First-principles data

HSEsol gives a (110) slab of tetragonal Ti4Ga5Sn [P4/m] (13.4 Å film) (remark: doubtful: it includes the strain energy of another functional's geometry) a specific surface energy of 2.2 J m⁻².
optB86b-vdW gives a (100) slab of tetragonal YTiIr2Al [I-4m2] (8.0 Å film) (remark: doubtful: it includes the strain energy of another functional's geometry) a specific surface energy of 1.9 J m⁻².
PBEsol predicts that a (010) slab of anticotunnite Mg2Si (10.4 Å film) has a specific surface energy of 1.0 J m⁻².
SCAN+rVV10 gives a (100) slab of orthorhombic LaPt2Ge [Cmcm] (10.2 Å film) (remark: doubtful: it includes the strain energy of another functional's geometry) a specific surface energy of 1.4 J m⁻².
r2SCAN+SOC gives the (11-20) surface of Mg2Zn3S3Te2 [R3m] (4.1 Å film) (remark: doubtful: it includes the strain energy of another functional's geometry) a specific surface energy of 0.3 J m⁻².
TM predicts that a (110) slab of cubic ScAuAgGa [F-43m] (4.6 Å film) (remark: doubtful: it includes the strain energy of another functional's geometry) has a specific surface energy of 1.4 J m⁻².
HSE06 gives a (110) slab of tetragonal HfTi4C5 [I4/mmm] (6.6 Å film) (remark: doubtful: it includes the strain energy of another functional's geometry) a specific surface energy of 1.8 J m⁻².
r2SCAN+SOC gives a (111) slab of cubic Zr2Ir6B [Fm-3m] (18.6 Å film) (remark: doubtful: it includes the strain energy of another functional's geometry) a specific surface energy of 2.5 J m⁻².